{"compound": "K3Pb2CeSe6", "space_group": "C2/m", "method": "r²SCAN+rVV10", "intensity reflection coefficient at 450 nm [%]": 22, "intensity reflection coefficient at 550 nm [%]": 16, "intensity reflection coefficient at 633 nm [%]": 24, "intensity reflection coefficient at 650 nm [%]": 25}
{"compound": "Ba2LaPdO6", "space_group": "Fm-3m", "method": "r2SCAN", "intensity reflection coefficient at 450 nm [%]": 25, "intensity reflection coefficient at 550 nm [%]": 19, "intensity reflection coefficient at 633 nm [%]": 15, "intensity reflection coefficient at 650 nm [%]": 15}